Simulation summary

1. A15 V3Ir: DFT (PBEsol) formation energy -0.5 eV per atom
2. lithium gallium diselenide (space group Pna2_1): DFT (PBEsol) formation energy -0.9 eV per atom